Calculated properties

L10 PdCd | r2SCAN-L | density of states within about 0.2 eV of the Fermi energy 0.263 states/eV per atom | average band velocity magnitude at EF 10.61 10⁵ m/s
DyHg (space group Pm-3m) | LDA (VWN) | density of states within about 0.2 eV of the Fermi energy 6.123 states/eV per atom | average band velocity magnitude at EF 0.693 10⁵ m/s | spin polarization P close to the Fermi level -89.69 % | maximum site-projected spin moment 4.574 μB
orthorhombic Ca2Cu2Ga (space group Immm, orthorhombic), (100) surface plane, 6.3 Å film | r2SCAN+D3(BJ)-ATM (remark: doubtful) | density of states within about 0.2 eV of the Fermi energy 0.556 states/eV per atom
tetragonal V4Fe5Ga (space group P4/mmm, tetragonal), (110) surface plane, 8.0 Å film | r2SCAN (remark: doubtful) | density of states within about 0.2 eV of the Fermi energy 0.834 states/eV per atom | spin polarization P close to the Fermi level -19.36 % | maximum site-projected spin moment 2.752 μB
Fe2Co3Ni2 (space group R3m), (11-20) surface, 3.7 Å film | r2SCAN+rVV10 | density of states within about 0.2 eV of the Fermi energy 0.723 states/eV per atom | spin polarization P close to the Fermi level -56.38 % | maximum site-projected spin moment 3.217 μB
tetragonal WRu2Si (space group P4/mmm, tetragonal), (110) surface plane, 8.1 Å film | MVS | density of states within about 0.2 eV of the Fermi energy 0.699 states/eV per atom
tetragonal ScNbSi (space group P4/nmm, tetragonal), (100) surface plane, 9.6 Å film | PBEsol | density of states within about 0.2 eV of the Fermi energy 1.119 states/eV per atom
orthorhombic Sc2SbSe (space group Pnma, orthorhombic), (100) surface plane, 13.5 Å film | HSE06 | density of states within about 0.2 eV of the Fermi energy 0.356 states/eV per atom
tetragonal Y3RuNi2 (space group P4/mmm, tetragonal), (101) surface plane, 12.7 Å film | LDA | density of states within about 0.2 eV of the Fermi energy 0.701 states/eV per atom
beta-MoNi4 | HSE06 | density of states within about 0.2 eV of the Fermi energy 0.622 states/eV per atom
tetragonal AgCu2Al4 (space group I4mm, tetragonal), (100) surface plane, 6.9 Å film | r2SCAN (remark: doubtful: the cell's symmetry or starting geometry may have kept it from a lower structure) | density of states within about 0.2 eV of the Fermi energy 0.355 states/eV per atom
tetragonal Ta5Pd (space group P4/mmm, tetragonal), (110) surface plane, 7.0 Å film | PBEsol | density of states within about 0.2 eV of the Fermi energy 1.271 states/eV per atom
hexagonal Zr4GaPN2 (space group P-6m2, hexagonal) | LDA | density of states within about 0.2 eV of the Fermi energy 0.298 states/eV per atom
orthorhombic W6Mo (space group Fmmm, orthorhombic), (100) surface plane, 7.9 Å film | PBEsol | density of states within about 0.2 eV of the Fermi energy 0.863 states/eV per atom
orthorhombic ZrIrP (space group Pnma, orthorhombic), (100) surface plane, 16.2 Å film | optB88-vdW | density of states within about 0.2 eV of the Fermi energy 0.341 states/eV per atom
CaCuP2, (100) surface slab, about 10 Å thick (on the ordered crystal's own axes) | PBEsol (remark: doubtful) | density of states within about 0.2 eV of the Fermi energy 0.346 states/eV per atom